{"compound": "Ni3Sn", "space_group": "P63/mmc", "system": "Au substituting for Sn, 1 in 6", "method": "HSE", "substitution energy [eV]": 1.8}
{"compound": "ordered Cd0.5Zn0.5SiAs2", "space_group": "I-4, No. 82", "method": "GGA-PBEsol", "mean electron effective mass [m_e]": 0.07}
{"compound": "NbRh4Al5", "space_group": "P4/mmm, No. 123", "system": "(110) face, 8.3 Å thin film", "method": "r2SCAN+D3(BJ)", "remark": "doubtful: it includes the strain energy of another functional's geometry", "surface energy [J/m2]": 2.4}
{"compound": "Sr3Ir4Sn4", "space_group": "I-42m, No. 121", "system": "neutral missing tin atom (V_{Sn}), calculated in a cell of 33 atoms", "method": "r²SCAN", "density of states within about 0.4 eV of the Fermi level [states/eV per atom]": 0.510}
{"compound": "Zn6SiGe2O12", "space_group": "P1, No. 1", "method": "r²SCAN", "static dielectric constant": 8}
{"compound": "URh2Ge2", "space_group": "P4/nmm, No. 129", "method": "mBEEF", "remark": "not the ground state", "theoretical band gap [eV]": 0.0, "lab value": "URh2Ge2 (phase not stated): band gap = 0 eV (a metal, no gap)"}
{"compound": "Li6S2Se", "space_group": "I4/mmm", "system": "(101) surface, 4.0 Å film", "method": "PET-OMat-S (machine-learned potential)", "surface energy [J/m2]": 0.4}
{"compound": "Mg5In6Al", "space_group": "Immm, No. 71", "system": "neutral aluminum-on-magnesium antisite defect (Al_{Mg}) (site 3 of 3), 36-atom simulation cell, with respect to the elemental phases", "method": "MACE-MPA-0 (machine-learned potential)", "formation energy [eV]": 0.5}
{"compound": "Hf4NiAl", "space_group": "P4/mcc, No. 124", "system": "neutral missing hafnium atom (V_{Hf}), 24-atom simulation cell, with respect to the elemental phases", "method": "HSE", "remark": "doubtful: it includes the strain energy of another functional's geometry", "formation energy [eV]": 2.3}
{"compound": "MgZn3Si2O8", "space_group": "Imm2", "system": "neutral O vacancy (next to 1 Mg, 2 Si and 1 Zn), 28-atom cell", "method": "evGW0@r2SCAN", "theoretical widest gap near the Fermi level [eV]": 3.837, "theoretical gap between filled and empty levels [eV]": 3.837}
{"compound": "IrNi5", "space_group": "P-62m, No. 189", "system": "neutral missing iridium atom (V_{Ir}), 36-atom supercell, Ir-rich conditions", "method": "BEEF-vdW", "remark": "doubtful: it includes the strain energy of another functional's geometry", "formation energy [eV]": 1.2}
{"compound": "RhCo2Ni2Al5", "space_group": "P4/mmm, No. 123", "method": "HSE", "net magnetic moment [μB/atom]": 0.2}
{"compound": "Ba4Sr2O5N", "space_group": "C2", "system": "close pair", "method": "GGA-PBEsol", "lattice constant a [Å]": 10.68, "lattice constant b [Å]": 7.615, "lattice constant c [Å]": 12.74, "shortest distance between the two N atoms [Å]": 3.483}
{"compound": "Sc2SiSe", "space_group": "R-3m, No. 166", "system": "(11-20) face, 3.8 Å thin film", "method": "r²SCAN", "surface energy [J/m2]": 1.1}
{"compound": "Ga3AlAs3Sb", "space_group": "R3m", "system": "neutral Al vacancy (next to 1 As and 3 Sb), 48-atom cell, from the pure elements", "method": "r²SCAN", "formation energy [eV]": 2.1}
{"compound": "ZrTiO4", "space_group": "Pmc21", "method": "PET-OMat-S+D3(BJ) (machine-learned potential)", "volume [Å³/atom]": 13}
{"compound": "Ca4Ir", "space_group": "I41/amd, No. 141", "method": "GGA-PBEsol", "density of states within about 0.4 eV of the Fermi level [states/eV per atom]": 0.587, "shear modulus (Hill average) [GPa]": 18.20, "Young's modulus (Hill average) [GPa]": 45.42, "elastic constant C11 [GPa]": 67.40, "elastic constant C12 [GPa]": 14.05, "elastic constant C13 [GPa]": 18.59}
{"compound": "U2W", "space_group": "I4/mmm, No. 139", "system": "neutral uranium-on-tungsten antisite defect (U_{W}), calculated in a cell of 27 atoms", "method": "SOGGA", "density of states within about 0.4 eV of the Fermi level [states/eV per atom]": 2.121}
{"compound": "HfNb7C6Si2", "space_group": "P3m1", "method": "MGGAC", "density of states within about 0.4 eV of the Fermi level [states/eV per atom]": 0.384}
{"compound": "scheelite-type LiBiF4", "system": "(001) face, 11.2 Å thin film", "method": "LDA", "ionization energy [eV]": 7.7}
{"compound": "V2O5", "space_group": "C2/m", "system": "sheet, 2 layers", "method": "rVV10", "theoretical band gap [eV]": 1.8, "lab value": "bulk V2O5 (Pmmn): band gap = 2.34 eV"}
{"compound": "HfTaNb2Ni4Si8", "space_group": "I4mm", "method": "HSE03", "net magnetic moment [μB/atom]": 0.2}
{"compound": "RhPt3", "space_group": "R-3m, No. 166", "system": "(10-10) face, 7.9 Å thin film", "method": "GGA-PBEsol", "work function [eV]": 5.5}
{"compound": "CASN", "space_group": "P21, No. 4", "system": "(100) face, 14.7 Å thin film", "method": "HSE", "mean distance to the nearest neighbour [Å]": 1.863, "distance between the film's outermost nuclei [Å]": 13.26, "shortest distance between two atoms [Å]": 1.716}